First-principles data

Formula	Space group	System	Method	Remark	Result	measured
Ag2MgSiTe4(001) slab	I-42m, #121	top layer a half layer of Ag, then 2 Te, from the bulk band edges	HSE06	-	electron affinity 3.7 eV	-
AgMo6S8	R-3, #148	-	r2SCAN	-	theoretical band-gap energy 0.0 eV	band gap 0 eV (Chevrel, a metal, no gap)
BaZr2F10(11-2) slab	C2/c, #15	top layer F (out of 3 F), then 2 F, 2 F (out of 3 F) and F	r2SCAN	-	outward relaxation of surface F atoms relative to the slab center -0.54 Å	-
MnFe3Al2(110) slab	Cmmm, #65	top layer a half layer of Fe, then Al, Fe and Mn	r2SCAN	-	outward relaxation of surface Fe atoms relative to the slab center -0.21 Å	-
FeSO4	Pnma	(011) surface, ending in half a plane of FeO2 over O, from the bulk band edges	HSE06	-	E_vac − E_VBM 7.4 eV	-
La2Mn2O3Se2(103) slab	I4/mmm, #139	top layer a half layer of MnO, then Se	r2SCAN	-	on-site magnetic moment μ of the outermost Mn atoms 3.92 Bohr magnetons	-
Ba7Al13	P-3m1	(10-11) surface, ending in Ba over Al and, on the other side, ending in Ba over Ba and Al	r2SCAN	-	surface energy averaged over both terminations 0.63 J m⁻²; mean direction-averaged surface stress (tensile positive) 0.6 N/m	-
C10Cl8	P21/c	Cl vacancy, site 4e at 0.25 0.57 0.26	DD-RSH-CAM	-	E(0/-1) - E_VBM 3.13 eV; E_CBM - E(0/-1) 0.97 eV	-
cotunnite HfO2	Pnma	Ta on Hf's site	r2SCAN with HSE06 band edges	-	ZPL for capture of a valence-band hole (initial charge state 0) 4.18 eV; Franck–Condon relaxation energy on hole trapping by the 0 charge state 0.85 eV; average phonon energy for hole capture in charge state 0 63 meV; lower bound on the Huang–Rhys factor S for hole capture in charge state 0 13.6; classical nonradiative hole-trapping barrier (defect charge 0 before capture) 3.25 eV; PL band maximum ħω_max for radiative capture of a VBM hole in charge state 0 3.33 eV	-
ordered ZrSe0.5S1.5	C2/m, #12	niobium at the zirconium position, 4i site at (0.25, 0, 0.12)	r2SCAN+rVV10 with HSE06 band edges	-	ZPL for capture of a valence-band hole (initial charge state 0) 0.92 eV; Franck–Condon relaxation energy on hole trapping by the 0 charge state 0.28 eV; average phonon energy for hole capture in charge state 0 29 meV; lower bound on the Huang–Rhys factor S for hole capture in charge state 0 9.5; classical nonradiative hole-trapping barrier (defect charge 0 before capture) 0.38 eV; PL band maximum ħω_max for radiative capture of a VBM hole in charge state 0 0.64 eV	-
chalcopyrite BeGeN2	-	germanium vacancy defect	r2SCAN with HSE06 band edges	-	ZPL energy for electron capture by the -3 charge state 0.62 eV; Franck–Condon relaxation energy on electron trapping by the -3 charge state 0.59 eV; mean phonon energy ħω for electron capture at q = -3 87 meV; lower bound on the Huang–Rhys factor S for electron capture in charge state -3 6.8; classical ΔE_b for nonradiative electron capture at charge -3 0.00 eV	-
ordered CdTe0.25Se0.75	P-43m, #215	lithium at the cadmium position	DD-RSH-CAM	further charges may be stable	E(+1/-1) - E_VBM 0.41 eV; E_CBM - E(+1/-1) 1.43 eV	-
Zr3GeO8	I-42m, #121	neutral germanium vacancy defect, in the germanium-rich limit	r2SCAN	-	formation enthalpy 9.6 eV	-
yttrium sesquiselenide	Fddd, #70	fluorine at the selenium position, 32h position, fractional coordinates 0.12, 0.37, 0.21, optimal growth conditions for forming this defect	r2SCAN+rVV10 with HSE06 band edges	-	defect formation energy E^f for a mid-gap Fermi level 0.52 eV	-
ordered BeTe0.6Se0.4	I-4m2, #119	antimony at the tellurium position, Wyckoff 2c, x = 0, y = 0.5, z = 0.25	HSE06	further charges may be stable	E(0/-1) - E_VBM 0.62 eV; E_CBM - E(0/-1) 2.03 eV	-
Cs2RbFe(CN)6(10-1) slab	P21/c, #14	top layer N, then C, N and N, from the bulk band edges	r2SCAN	-	electron affinity 5.9 eV	-
tetragonal strontium magnesium molybdate	-	manganese at the magnesium position	r2SCAN with HSE06 band edges	-	spectral width of the emission at T = 300 K (e⁻ capture, initial q = +3) 0.48 eV	-
CrSn3Se6(01-12) slab	R3, #146	top layer Se, then Se and Sn	r2SCAN+rVV10	-	work function Φ 5.0 eV	-
Y2Ir5B4	Fmmm	(111) surface, ending in Ir over Y and, on the other side, ending in Y over B	r2SCAN	-	surface energy averaged over both terminations 2.26 J m⁻²; mean direction-averaged surface stress (tensile positive) 1.4 N/m	-
InSe3	P1, #1	selenium vacancy defect, Wyck. 1a, frac. coords. 0.98 0.73 0.35	r2SCAN+rVV10 with HSE06 band edges	further charges may be stable	unpaired electron count at charge +2 0.00; unpaired electron count at charge +1 1; unpaired electron count at charge 0 0.00; unpaired electron count at charge -3 1; unpaired electron count at charge -4 0.00	-
stannite Cu2ZnGeS4	I-42m	neutral Cu vacancy, Cu-rich	r2SCAN	-	defect formation energy (no ionic relaxation) 0.74 eV	-
NbCo2B	P21/c	(011) surface, ending in B over Co	r2SCAN	-	direction-averaged surface stress (tensile positive) 2.3 N/m	-
yttrium molybdate	Pba2, #32	molybdenum-on-yttrium antisite defect, Wyckoff 4c, x = 0.19, y = 0.5, z = 0.47	r2SCAN with HSE06 band edges	-	unpaired electron count at charge +3 0.00; unpaired electron count at charge +2 1; unpaired electron count at charge +1 2; unpaired electron count at charge 0 3	-
ordered GaSb0.5P0.5	I-42d, #122	oxygen at the phosphorus position, at the allowed chemical potentials that minimize its formation energy	r2SCAN with HSE06 band edges	-	formation energy (charge +1, Fermi level at VBM) 1.50 eV; formation energy (charge 0, Fermi level at VBM) 2.40 eV; formation energy (charge -1, Fermi level at VBM) 2.77 eV; formation energy (charge -2, Fermi level at VBM) 4.68 eV; formation energy (charge -3, Fermi level at VBM) 6.25 eV	-
NaFe3(SO4)2(OH)6	C2, #5	Fe–Na antisite pair, charge: 0	r2SCAN+U	-	swap energy ΔE_swap for two nearby atoms 3.06 eV	-
Cu2Al2Te3Se(110) slab	C2, #5	top layer Se, then Al, from the bulk band edges	r2SCAN+rVV10	-	E_vac − E_VBM 5.1 eV	-
ordered Mg0.5Zn0.5S	Pmc21, #26	lithium at the zinc position	r2SCAN with HSE06 band edges	-	ZPL energy for electron capture by the 0 charge state 3.10 eV; Franck–Condon relaxation energy on electron trapping by the 0 charge state 0.64 eV; mean phonon energy ħω for electron capture at q = 0 32 meV; lower bound on the Huang–Rhys factor S for electron capture in charge state 0 19.9; classical ΔE_b for nonradiative electron capture at charge 0 2.36 eV; PL peak position for radiative electron capture by the 0 charge state 2.46 eV	-
BaGeSi3O9	P-6c2	K on Ba's site	DD-RSH-CAM	further charges may be stable	E(0/-1) - E_VBM 2.29 eV; E_CBM - E(0/-1) 6.15 eV	-
pyrite-type SiN2(100) slab	-	top layer N, then Si, from the bulk band edges	r2SCAN	-	electron affinity 1.1 eV	-
BaHf(BO3)2	R-3c, #167	gadolinium at the barium position	HSE06	4f levels left out	E(+1/-1) - E_VBM 5.23 eV; E_CBM - E(+1/-1) 1.36 eV; E(-1/-3) - E_VBM 5.91 eV; E_CBM - E(-1/-3) 0.68 eV	-
La2Ag3Ga(010) slab	Pmm2, #25	top layer LaAg2, then LaAgGa and, on the other side, top layer LaAgGa, then LaAg2	r2SCAN	-	surface energy averaged over both terminations 1.10 J m⁻²; mean direction-averaged surface stress (tensile positive) 1.1 N/m	-
Ca2ScMoO6	P21/c	(001) surface, ending in Ca2O2 over 2 O, from the bulk band edges	r2SCAN+U	-	E_vac − E_VBM 3.1 eV	-